Computed values

LAK on r2SCAN geometries gives an In atom (bonded to 5 O and 1 H; to 6 O without the defect; 2.08 Å from the defect) at an O vacancy holding two H (charge 0; as two H on metals; the missing O was bonded to 2 In and 2 Zn; nearest metals Zn at 2.0 Å, In at 2.1 Å, Zn at 2.5 Å, In at 2.7 Å and In at 3.4 Å) in amorphous ternary oxide containing indium and zinc in a mole ratio of 1 to 1 (remark: such values missed their lab check, which had only other elements; a learned potential made the glass; the structure isn't a minimum in HSE06) a QCC C_Q for In-115 of 211 MHz.
LAK on r2SCAN geometries gives an In atom (bonded to 6 O; 3.50 Å from the defect) at an O vacancy holding one H (charge -1; as H on metal; the missing O was bonded to 3 In; nearest metals In at 1.7 Å, In at 2.3 Å, In at 2.5 Å, In at 3.0 Å and In at 3.0 Å) in amorphous In-Zn oxide (In:Zn = 2:1) (remark: such values missed their lab check, which had only other elements; a learned potential made the glass; the structure isn't a minimum in HSE06; it may ionize in a larger cell; metals trap two of the electrons, and in HSE06 such forms are almost never as stable as charge +1; the sign means little, as η is near 1) a QCC C_Q for In-115 of -239 MHz.
LAK on r2SCAN geometries predicts that an In atom (bonded to 6 O; 3.19 Å from the defect) at an O vacancy with one H 3.9 Å away (charge +1; as H on metal; the missing O was bonded to 1 In and 3 Zn; the metals nearest to the vacant site are Zn at 2.0 Å, Zn at 2.1 Å, Zn at 2.4 Å, In at 2.5 Å and In at 3.0 Å) in amorphous In-Ga-Zn oxide (In:Ga:Zn = 3:1:1) (remark: such values missed their lab check, which had only other elements; a learned potential made the glass) has a QCC C_Q for In-115 of -327 MHz.
DFT-r2SCAN predicts that an In atom (bonded to 4 O; 3.28 Å from the defect) at an O vacancy with one H 3.6 Å away (charge -1; as H on metal; the missing O was bonded to 2 In, 1 Ga and 1 Zn; the metals nearest to the vacant site are Zn at 1.8 Å, In at 1.8 Å, Zn at 2.5 Å, In at 2.7 Å and In at 3.5 Å) in a-In–Ga–Zn–O with cation ratio In:Ga:Zn = 4:1:1 (remark: such values missed their lab check, which had only other elements; a learned potential made the glass; it may ionize in a larger cell; metals trap two of the electrons, and in HSE06 such forms are almost never as stable as charge +1) has a QCC C_Q for In-115 of -160 MHz and an EFG asymmetry parameter η of 0.38.